First-principles data

compound & symmetry & theory & polycrystalline shear wave velocity [km s⁻¹] & Debye temperature Θ$_D$ from the average sound velocity [K] \\
\hline
MgBe2Se3 & Cc & r2SCAN & 3.039 & 371.7 \\
Cs$_6$Au$_2$I$_3$Br & C2, monoclinic & PBEsol & 1.015 & 91.19 \\
Ag3In2I5 & C2/m & PBEsol & 1.163 & 124.5 \\
Ti2NiPtGe2 & P-4m2 & r2SCAN & 3.038 & 398.8 \\
In$_2$SnBr$_2$I$_2$ & C2/m, monoclinic & PBEsol & 1.186 & 120.1 \\
aluminum niobate & P2$_1$2$_1$2, orthorhombic & PBEsol & 4.542 & 696.8 \\
Rh$_{10}$NiPt & I4/mmm, tetragonal & SevenNet-l3i5 (machine-learned potential) & 2.723 & 376.6 \\
Co2NiCu3Zn3Al3 & Cmm2 & SevenNet-0 (machine-learned potential) & 2.044 & 295.9 \\
Cd$_3$Zn$_2$Se$_3$STe & Cm, monoclinic & Stillinger-Weber (force field) & 2.343 & 262.1 \\
FrK$_3$I$_4$ & Cmmm, orthorhombic & HISS+SOC & 1.229 & 111.2 \\
MgScCuAg$_3$ & R3m, rhombohedral & PET-OMat-S (machine-learned potential) & 2.093 & 264.9 \\
Na$_2$Au$_2$Ba$_2$TeSe$_3$ & P1, triclinic & PET-OMat-S (machine-learned potential) & 1.326 & 138.8 \\